First-principles data

C16H11N3 (P-1, no. 2), external pressure of 1 GPa by DFT (LDA) -> direction-averaged hole mass mh (harmonic mean) 2.020 m₀
Mo3S4Se2 (Cm, no. 8), biaxially strained by -1.5% in the (001) plane by r²SCAN+D3(BJ) -> direction-averaged hole mass mh (harmonic mean) 0.768 m₀, strain energy 3.866 meV/atom, average in-plane stress (tensile positive) -2.147 GPa
CoRu3Ni3 (Imm2) by HISS -> net magnetic moment μ 1.0 μB per atom
Ta3FePd (Cmme, no. 67) by EAM (force field) -> volume per atom 16 A^3/atom
Cu3Li (Pm-3m) by DFT-PBEsol -> density ρ 7.081 g/cm^3, mean nearest-neighbour distance 2.540 Å, a 3.592 Å, average distance from the Li site to its 12 nearest neighbors 2.540 Å
LiAgC2 (P-6m2), +1.5% biaxial strain in the (0001) plane by TPSS -> theoretical minimum direct energy gap 2.478 eV
C16H20S2 (P-1) by rVV10 (remark: doubtful: the cell isn't fully relaxed) -> formation energy per atom -0.1 eV per atom
YInS3 (Cmc21) by r²SCAN+D3(BJ) -> direction-averaged hole mass mh (harmonic mean) 0.643 m₀, median optical excitation energy 6.127 eV
K2NbCl2Br4 (C2/m, no. 12), external pressure of 0.5 GPa by PBEsol+DMFT -> largest paramagnetic-state d-shell local moment at long times 0.924 μB, largest unscreened (instantaneous) d-shell local moment 1.645 μB
SrMg2F6 (C2/m, no. 12) by SevenNet-0 (machine-learned potential) (remark: without LO-TO splitting) -> highest optical phonon frequency at Γ 458 1/cm
alpha-quartz germanium oxide, -0.75% [1-100] uniaxial strain by HSE06+BSE -> Eb^exc of the direct-exciton ground state 0.757 eV, refractive index n at 589 nm with electron-hole interaction 1.776 [experiment: unstrained GeO2 (quartz, P3121): refractive index = 1.735]
SrMg6As2 (P4/mmm, no. 123), external pressure of 3 GPa by DFT (LDA) (remark: doubtful) -> electronic density of states near the Fermi level (within about 0.2 eV) 0.366 states/eV per atom
plutonium monoarsenide (PuAs) (Fm-3m, no. 225) by MS1 -> net magnetic moment μ 2.5 μB per atom [experiment: saturation moment per atom = 0.175 μB]
ordered CdSn0.5Ge0.5P2 (Ama2, no. 40), keeping the Cd2SnGeAs4 lattice by DFT-r2SCAN -> electronic density of states near the Fermi level (within about 0.4 eV) 0.184 states/eV per atom
Cu6Ge (R-3m) by DFT-r2SCAN -> electronic density of states near the Fermi level (within about 0.2 eV) 0.274 states/eV per atom
Co5Al6 (Immm) by r²SCAN+rVV10 -> volume per atom 12 A^3/atom
Zr3PdNiCuAl3 (P-6, no. 174), biaxially strained by -0.75% in the (11-20) plane by HSEsol+SOC -> electronic density of states near the Fermi level (within about 0.2 eV) 0.412 states/eV per atom
Rb4IrO4 (C2/m, no. 12) by HSEsol -> maximum local spin moment 0.484 μB
Au5GaP (P4/mmm, no. 123) by DFT-HSE06 -> bulk elastic modulus 116 GPa
La4ScSbSe2 (P2/m, no. 10) by DFT-HSE06 -> electronic density of states near the Fermi level (within about 0.2 eV) 0.531 states/eV per atom
nickel monosilicide (NiSi) (Pmmm, no. 47) by DFT-r2SCAN -> density ρ 6.592 g/cm^3, mean nearest-neighbour distance 2.452 Å [experiment: NiSi (B31 (MnP type), Pnma): density = 5.86 g/cm³]
PtAlIn (P4/nmm, no. 129), +1.5% [100] uniaxial strain by DFT-PBEsol -> electronic density of states near the Fermi level (within about 0.2 eV) 0.388 states/eV per atom, strain energy 1.494 meV/atom, uniaxial stress (tension positive) 1.556 GPa
Zr6SiP2 (P-62m, no. 189) by PET-OMAD-S (machine-learned potential) -> formation energy per atom -1.0 eV per atom
sulphur (S) (P2_1/c, no. 14), external pressure of 2 GPa by r²SCAN+D3(BJ) (remark: doubtful) -> CBM effective mass 1.21 m₀